{"formula": "non-crystalline In–Ga–Zn oxide with [In]:[Ga]:[Zn] = 3:1:2", "case": "Zn atom (bonded to 4 O at 1.87 to 2.02 Å), defect-free, quenched sample 2", "xc": "LAK on r2SCAN geometries", "remark": "such values missed their lab check; a learned potential made the glass", "⁶⁷Zn quadrupole coupling constant (C_Q) [MHz]": -30.5}
{"formula": "a-InGaZnO4 model prepared by cooling at 270 K/ps", "case": "Zn atom (bonded to 4 O; to 5 O without the defect; 3.00 Å from the defect) at interstitial H (charge -1; as H on metal; nearest metals Zn at 1.6 Å, In at 1.8 Å, Zn at 3.0 Å, Ga at 3.2 Å and In at 3.3 Å)", "xc": "r2SCAN meta-GGA", "remark": "such values missed their lab check; a learned potential made the glass; usually not the lowest form at this charge; includes a lasting rearrangement of the glass", "⁶⁷Zn quadrupole coupling constant (C_Q) [MHz]": 35.3, "η (EFG)": 0.40}